1. (Sc, Ta) co-doped TiO2 in the α-PbO2 structure (4 Sc and 4 Ta on Ti sites per 8 f.u.), fully optimized lattice, most stable atomic arrangement found: HSE06 on r2SCAN+rVV10 geometries (remark: the same calculation in r2SCAN+rVV10 missed its lab check; these methods wrongly put other TiO2 phases below rutile; the α-PbO2-type cell's phonons weren't tested) total energy with respect to the rutile phase -51.1 meV per formula unit
2. anatase TiO2 supercell of 8 formula units with 1 Al and 1 P substituting for Ti, fully optimized lattice, most stable atomic arrangement found: r2SCAN+rVV10 (remark: this method missed its lab check; these methods wrongly put other TiO2 phases below rutile) total energy with respect to the rutile phase -1.5 meV per formula unit
3. anatase TiO2:Gd (2 Gd replacing Ti, 1 O vacancy, 16-formula-unit cell), fully optimized lattice, most stable atomic arrangement found: r2SCAN+rVV10 (remark: this method missed its lab check; the rutile cell is partly reconstructed; the rutile cell can't hold a distortion that may lower it; the anatase cell is probably only metastable; these methods wrongly put other TiO2 phases below rutile) total energy with respect to the rutile phase 3.5 meV per formula unit
4. Ti-site-substituted TiO2 of α-PbO2 type containing 1 Si per 16-formula-unit cell, fully relaxed: r2SCAN+rVV10 (remark: this method missed its lab check; these methods wrongly put other TiO2 phases below rutile; the α-PbO2-type cell's phonons weren't tested) total energy with respect to the rutile phase -20.1 meV per formula unit
5. (In, Sb) co-doped TiO2 in the α-PbO2 structure (2 In and 2 Sb on Ti sites per 8 f.u.), fully optimized lattice, most stable atomic arrangement found: r2SCAN+rVV10 (remark: this method missed its lab check; these methods wrongly put other TiO2 phases below rutile; the α-PbO2-type cell's phonons weren't tested) total energy with respect to the rutile phase -63.4 meV per formula unit
6. TiO2:Y,F (α-PbO2 structure, 1 Y_Ti and 1 F_O per cell of 16 f.u.), fully optimized lattice, most stable atomic arrangement found: PBEsol (remark: the same calculation in r2SCAN+rVV10 missed its lab check; the rutile cell can't hold a distortion that may lower it; these methods wrongly put other TiO2 phases below rutile; the α-PbO2-type cell's phonons weren't tested) total energy with respect to the rutile phase -30.9 meV per formula unit
7. α-PbO2-structured TiO2 with 1 Zn replacing Ti and 1 vacant O site for every 16 formula units, fully optimized lattice, most stable atomic arrangement found: PBEsol (remark: the same calculation in r2SCAN+rVV10 missed its lab check; these methods wrongly put other TiO2 phases below rutile; the α-PbO2-type cell's phonons weren't tested) total energy with respect to the rutile phase 13.4 meV per formula unit
8. anatase TiO2 supercell of 8 formula units with 1 Y and 1 Ta substituting for Ti, fully optimized lattice, most stable atomic arrangement found: LDA (remark: the same calculation in r2SCAN+rVV10 missed its lab check; these methods wrongly put other TiO2 phases below rutile) total energy with respect to the rutile phase -39.2 meV per formula unit
9. (Mg, W) co-doped TiO2 in the α-PbO2 structure (1 Mg and 1 W on Ti sites per 8 f.u.), fully optimized lattice, most stable atomic arrangement found: r2SCAN+rVV10 (remark: this method missed its lab check; these methods wrongly put other TiO2 phases below rutile; the α-PbO2-type cell's phonons weren't tested) total energy with respect to the rutile phase -28.0 meV per formula unit
10. α-PbO2-type TiO2 with 2 Sr for Ti and 2 O vacancies in 8 formula units, fully optimized lattice, most stable atomic arrangement found: HSE06 on r2SCAN+rVV10 geometries (remark: the same calculation in r2SCAN+rVV10 missed its lab check; the rutile cell is probably only metastable; the rutile cell is partly reconstructed; functionals give different forms of the rutile cell; the α-PbO2-type cell is probably only metastable; the α-PbO2-type cell is partly reconstructed; these methods wrongly put other TiO2 phases below rutile; the α-PbO2-type cell's phonons weren't tested) total energy with respect to the rutile phase 74.6 meV per formula unit
11. brookite TiO2 with 1 Ba substituting for Ti and 1 O vacancy per 16 formula units, fully optimized lattice, most stable atomic arrangement found: PBEsol (remark: the same calculation in r2SCAN+rVV10 missed its lab check; the rutile cell is partly reconstructed; the rutile cell can't hold a distortion that may lower it; the brookite cell is partly reconstructed; these methods wrongly put other TiO2 phases below rutile; the brookite cell's phonons weren't tested) total energy with respect to the rutile phase -56.7 meV per formula unit
12. (Ga, Ta) co-doped TiO2 in the α-PbO2 structure (4 Ga and 4 Ta on Ti sites per 8 f.u.), fully optimized lattice, most stable atomic arrangement found: LDA (remark: the same calculation in r2SCAN+rVV10 missed its lab check; these methods wrongly put other TiO2 phases below rutile; the α-PbO2-type cell's phonons weren't tested) total energy with respect to the rutile phase -119.2 meV per formula unit